At the r²SCAN+rVV10 level, Nb5VN3 (Cm) (remark: doubtful: it includes the strain energy of another functional's geometry) shows an energy of formation of -1.11 eV/atom.